Computed values

Calculations on Co5CuTi6 (space group Cmmm, orthorhombic) (-2% biaxial strain in the (100) plane) with GGA-PBEsol yield a unit cell dimension a of 4.262 Å, a b of 12.26 Å, a c-axis length of 5.820 Å, a mass density of 7.051 g/cm^3, an average nearest-neighbor distance ⟨d_NN⟩ of 2.493 Å and a minimum first-shell distance around Ti of 2.480 Å.
With r²SCAN, we obtain for HfCo2Sn (space group Pm-3m, cubic) (remark: doubtful: it includes the strain energy of another functional's geometry) an energy relative to the ordered Fm-3m structure of 166.7 meV per atom.
Calculations on Sr3V2Se7 (space group I4/mmm) (at 4.5 GPa) with PBEsol+DMFT yield a calculated energy band gap of 0.0 eV.
With GGA-PBEsol, we obtain for LuAuOS (space group Cmme) a volume per atom of 17 Å³/atom.
Calculations on Rb2HfClBr5 (space group I4mm, tetragonal) with GGA-PBEsol yield a calculated direct gap E_g,dir of 3.098 eV.
With MACE-MPA-0 (machine-learned potential), we obtain for CrAg5 (space group Cmmm, orthorhombic) a compression modulus of 89 GPa.
With MACE-MPA-0 (machine-learned potential), we obtain for Ca2BiSbO6 (space group R-3, rhombohedral) an E_form of -2.2 eV atom⁻¹.
With r²SCAN, we obtain for SrBiFeSnO6 (space group R3, rhombohedral) (on the lattice of SrBiFeTiO6) an elastic tensor component C44 of 78.71 GPa, a largest atomic spin magnetic moment of 4.038 Bohr magnetons, a polycrystalline Poisson's ratio ν (Hill average) of 0.317, a longitudinal wave speed c_L in a polycrystal of 6.008 km s⁻¹, a S-wave velocity of the polycrystalline material of 3.109 km s⁻¹ and a Debye temperature from elastic constants of 448.1 K.
Calculations on Be4CdTe5 (space group P3m1, trigonal) with GGA-PBEsol yield an E_form of -0.3 eV atom⁻¹.
Calculations on Mg2GeTe4 (space group I-42m, tetragonal) with WC yield a minimum optical phonon frequency ω_min at the Γ point (imaginary modes negative) of 45.44 1/cm.
With WC, we obtain for Cs4MgCdPb2 (space group C2/m, monoclinic) a calculated direct gap E_g,dir of 0.162 eV.
With SevenNet-0 (machine-learned potential), we obtain for CoMn2TaO6 (space group P1, triclinic) a Voigt–Reuss–Hill shear modulus of 35.04 GPa, a modulus of elasticity (Hill average) of 95.84 GPa, a polycrystalline Poisson's ratio ν (Hill average) of 0.368, a longitudinal wave speed c_L in a polycrystal of 5.123 km s⁻¹, a S-wave velocity of the polycrystalline material of 2.343 km s⁻¹ and a Debye temperature from elastic constants of 347.3 K.